Calculated properties

gaseous WO2S, name: dioxosulfidotungsten
functional: r2SCAN-D4//ωB97X-D3(BJ)
remark: not checked against measurements
vertical ionization energy: 9.77 eV
adiabatic ionization energy: 9.52 eV
vertical electron affinity: 3.33 eV
adiabatic electron affinity: 3.54 eV
anion vertical detachment energy: 4.14 eV

gaseous RuMeCl3, name: trichloro(methyl)ruthenium
functional: PBE0-D3(BJ)//ωB97X-D3(BJ)
remark: not checked against measurements; a ground state's spin is unsure
vertical ionization energy: 9.04 eV
adiabatic ionization energy: 8.93 eV
vertical electron affinity: 2.48 eV
adiabatic electron affinity: 3.16 eV
anion vertical detachment energy: 3.31 eV

gaseous BH3(OH2), name: aquatrihydridoboron
functional: CCSD(T)//ωB97X-D3(BJ)
remark: not checked against measurements
vertical ionization energy: 11.27 eV
adiabatic ionization energy: 9.58 eV

gaseous AsO2Br, name: bromodioxoarsenic
functional: PBE0-D3(BJ)//ωB97X-D3(BJ)
remark: not checked against measurements
vertical ionization energy: 11.57 eV
adiabatic ionization energy: 11.15 eV
vertical electron affinity: 1.59 eV
adiabatic electron affinity: 3.09 eV
anion vertical detachment energy: 4.07 eV

gaseous GeFCl2, name: dichlorofluorogermyl radical
functional: B2GP-PLYP-D3(BJ)//ωB97X-D3(BJ)
remark: not checked against measurements
vertical ionization energy: 10.06 eV
adiabatic ionization energy: 8.86 eV
vertical electron affinity: 2.87 eV
adiabatic electron affinity: 3.80 eV
anion vertical detachment energy: 4.46 eV

gaseous Rh(cod), name: (1,5-cyclooctadiene)rhodium
functional: r2SCAN-D4//ωB97X-D3(BJ)
remark: not checked against measurements
vertical ionization energy: 6.00 eV
adiabatic ionization energy: 5.91 eV

gaseous AlMe2(NHMe), name: dimethyl(methylamido)aluminium
functional: CCSD(T)//ωB97X-D3(BJ)
vertical ionization energy: 8.85 eV

gaseous InCl3, name: indium trichloride
functional: B2GP-PLYP-D3(BJ)//ωB97X-D3(BJ)
remark: not checked against measurements
vertical ionization energy: 11.87 eV
adiabatic ionization energy: 10.99 eV
vertical electron affinity: 1.18 eV
adiabatic electron affinity: 2.43 eV
anion vertical detachment energy: 3.47 eV

gaseous ZrMeF, name: fluoro(methyl)zirconium
functional: B2GP-PLYP-D3(BJ)//ωB97X-D3(BJ)
remark: not checked against measurements; a ground state's spin is unsure
vertical ionization energy: 6.81 eV
adiabatic ionization energy: 6.61 eV

gaseous MoBr(CO)4, name: bromotetracarbonylmolybdenum
functional: PBE0-D3(BJ)//ωB97X-D3(BJ)
remark: not checked against measurements
vertical ionization energy: 8.41 eV
vertical electron affinity: 3.15 eV
adiabatic electron affinity: 3.54 eV
anion vertical detachment energy: 3.83 eV

gaseous ReCl, name: rhenium monochloride
functional: B2GP-PLYP-D3(BJ)//ωB97X-D3(BJ)
remark: not checked against measurements; includes a large, rough spin-orbit shift; a ground state's spin is unsure
vertical ionization energy: 7.97 eV
adiabatic ionization energy: 7.96 eV
vertical electron affinity: 1.29 eV
adiabatic electron affinity: 1.55 eV

gaseous Zr(vinyl)Cl3, name: trichloro(vinyl)zirconium
functional: r2SCAN-D4//ωB97X-D3(BJ)
remark: not checked against measurements
vertical ionization energy: 10.05 eV
adiabatic ionization energy: 9.17 eV
vertical electron affinity: 0.73 eV
adiabatic electron affinity: 1.33 eV
anion vertical detachment energy: 1.70 eV

gaseous CoClBr, name: bromochlorocobalt
functional: ωB97M-V//ωB97X-D3(BJ)
remark: not checked against measurements
vertical ionization energy: 10.65 eV
adiabatic ionization energy: 10.61 eV
vertical electron affinity: 2.54 eV
adiabatic electron affinity: 2.60 eV
anion vertical detachment energy: 2.71 eV

gaseous Li(O2CH), name: (formato)lithium
functional: CCSD(T)//ωB97X-D3(BJ)
remark: not checked against measurements
vertical ionization energy: 10.54 eV
adiabatic ionization energy (the cation is rearranged): 9.41 eV

gaseous SiH2(vinyl), name: dihydrido(vinyl)silicon
functional: ωB97M-V//ωB97X-D3(BJ)
remark: not checked against measurements
vertical ionization energy: 7.74 eV
adiabatic ionization energy: 7.03 eV
vertical electron affinity: 0.86 eV
adiabatic electron affinity: 1.37 eV
anion vertical detachment energy: 1.83 eV

gaseous InCl3(PMe3), name: trichloro(trimethylphosphine)indium
functional: PBE0-D3(BJ)//ωB97X-D3(BJ)
remark: not checked against measurements
vertical ionization energy: 9.56 eV
adiabatic ionization energy (the cation is in loosely held pieces): 8.74 eV
adiabatic electron affinity: 1.32 eV
anion vertical detachment energy: 2.66 eV

gaseous TeO2Cl, name: chlorodioxotellurium
functional: B2GP-PLYP-D3(BJ)//ωB97X-D3(BJ)
remark: not checked against measurements
vertical ionization energy: 10.88 eV
adiabatic ionization energy (the cation is rearranged): 9.23 eV
vertical electron affinity: 4.25 eV
anion vertical detachment energy: 4.73 eV

gaseous W(PF3)2, name: bis(trifluorophosphine)tungsten
functional: ωB97M-V//ωB97X-D3(BJ)
remark: not checked against measurements
vertical ionization energy: 7.63 eV
adiabatic electron affinity: 1.97 eV
anion vertical detachment energy: 2.28 eV

gaseous Ta(SiCl3)Cl4, name: tetrachloro(trichlorosilyl)tantalum
functional: B2GP-PLYP-D3(BJ)//ωB97X-D3(BJ)
remark: not checked against measurements
vertical ionization energy: 9.53 eV
adiabatic ionization energy (the cation is rearranged): 8.39 eV
vertical electron affinity: 2.16 eV
adiabatic electron affinity (the anion is rearranged): 2.78 eV
anion vertical detachment energy (the anion is rearranged): 3.35 eV

gaseous TaOCl2, name: dichlorooxotantalum
functional: ωB97M-V//ωB97X-D3(BJ)
remark: not checked against measurements
vertical ionization energy: 9.17 eV
adiabatic ionization energy: 8.73 eV
vertical electron affinity: 1.90 eV
adiabatic electron affinity: 1.95 eV
anion vertical detachment energy: 2.05 eV

gaseous PtO(OH), name: hydroxooxoplatinum
functional: r2SCAN-D4//ωB97X-D3(BJ)
remark: not checked against measurements
vertical ionization energy: 10.32 eV
vertical electron affinity: 2.19 eV
adiabatic electron affinity: 2.68 eV
anion vertical detachment energy: 2.83 eV

gaseous CoO, name: cobalt monoxide
functional: r2SCAN-D4//ωB97X-D3(BJ)
remark: not checked against measurements
vertical ionization energy: 8.66 eV
adiabatic ionization energy: 8.66 eV
vertical electron affinity: 1.52 eV

gaseous SbH2(OEt), name: ethoxodihydridoantimony
functional: r2SCAN-D4//ωB97X-D3(BJ)
remark: not checked against measurements
vertical ionization energy: 9.45 eV
adiabatic ionization energy: 8.69 eV
adiabatic electron affinity: 0.22 eV
anion vertical detachment energy: 1.56 eV

gaseous SiMe2Br2, name: dibromodimethylsilane
functional: ωB97M-V//ωB97X-D3(BJ)
remark: not checked against measurements
vertical ionization energy: 10.32 eV
adiabatic ionization energy: 9.71 eV
adiabatic electron affinity: 0.24 eV
anion vertical detachment energy: 2.21 eV